Computed values

| Compound | Space group | System | Functional | Remark | Formation energy [eV] |
|---|---|---|---|---|---|
| ordered YSc0.5In0.5N2 | No. 12 | V_Y^{×} (site 1 of 2), pure-element reservoirs, 32-atom supercell | MACE-MPA-0+D3(BJ) (machine-learned potential) | - | 7.21 |
| copper(III) fluoride | - | V_Cu^{×} in a sheet, F-rich environment, 32 atoms per supercell | DFT-HSE06 | doubtful: two programs disagree under PBEsol | 4.18 |
| B2 ZnTi | No. 221 | Ti_Zn^{×}, Zn-rich environment, 32 atoms per supercell | DFT-PBEsol | doubtful | 1.34 |
| Zn8Sc3Y | No. 156 | V_Zn^{×} (site 2 of 4), pure-element reservoirs, 36-atom supercell | DFT-HSE06 | doubtful: it includes the strain energy of another functional's geometry | 1.86 |